Computed values

Within WC, monoclinic AlIn2Ga3N6 (Cm, #8) ([100] axis strained uniaxially by +1.5%) is found to have a harmonic mean of the directional hole effective masses of 0.317 m_0.